Calculated properties

## aluminium nitride (AlN) (P6$_3$mc), ordered alloy with gallium at a site fraction x = 1/8 on the aluminum sublattice, wurtzite, charge-neutral Al$_7$GaN$_8$ supercell, space group P3m1, (10$\bar{1}$0)[$\bar{1}$2$\bar{1}$0] shear, other stress components relaxed
HSE06 on r²SCAN geometries results
remark: not checked against measurements; earlier instabilities weren't tested
theoretical shear strength estimated at the r2SCAN peak-stress strain: 19.6 GPa

## hexagonal gallium mononitride (GaN) (P6$_3$mc), WZ, (0001)[2$\bar{1}$$\bar{1}$0] shear loading, other σ$_{ij}$ = 0
RPBE results
remark: the same calculation in r2SCAN missed its lab check
τ$_{ideal}$ (true shear stress, first peak): 17.4 GPa

## cubic elemental silicon (Si) (Fd$\bar{3}$m), sheared along [$\bar{1}$$\bar{1}$2] on (111), cell otherwise free to relax
PBEsol results
remark: the same calculation in r2SCAN missed its lab check; in r2SCAN an instability sets in before the peak
τ$_{ideal}$ (true shear stress, first peak): 10.8 GPa